{"formula": "orthorhombic KTlAl2O4", "sg": "P2221, #17", "xc": "r²SCAN", "E_f [eV/atom]": -2.56}